Simulation summary

PBE+D3(BJ) predicts that Al4PAs3 in Pmm2 has a heat of formation of -0.5 eV atom⁻¹.
GGA-PBE gives Nb<sub>2</sub>CoAlS<sub>2</sub> in Pm a heat of formation of -0.7 eV atom⁻¹.